SnSi2Se4S2 (space group Ibam)
functional: DFT (r2SCAN)
volume: 31.5 Å³/atom

Li4CaMg4 (space group I4/mmm)
functional: DFT (r2SCAN)
volume: 23.2 Å³/atom

W4CuSi7 (space group P4mm)
functional: DFT (r2SCAN)
volume: 13.5 Å³/atom

CaHg2O2 (space group C2/m)
functional: DFT (r2SCAN)
volume: 18.8 Å³/atom

NdNiGe3 (space group I4mm)
functional: DFT (r2SCAN)
volume: 18.4 Å³/atom

TaWSe4 (space group P2/m)
functional: r2SCAN+D4
volume: 21.6 Å³/atom

GdMg11GaSi11O36 (space group Pm)
functional: DFT (r2SCAN)
volume: 8.4 Å³/atom

Li4CdGe2TeS6 (space group Cc)
functional: r2SCAN+rVV10
volume: 21.9 Å³/atom

TiNi15Cu14H16 (space group P4)
functional: DFT (r2SCAN)
volume: 8.0 Å³/atom

Cu16SnSi7O24 (space group P1)
functional: B3LYP
volume: 13.8 Å³/atom

Sr16CuHf7O32 (space group P2/m)
functional: PBE0
volume: 14.9 Å³/atom

TaW8 (space group I4/mmm)
functional: revTPSS
volume: 15.8 Å³/atom